r2SCAN gives GaO2H in Cm, #8 a largest squared coupling factor of the thickness-shear mode of 1.6 %, a maximum e31,f of 0.49 C m⁻² and a largest ratio of the squared effective piezoelectric coefficient e31,f to the absolute permittivity of 2.1 GPa.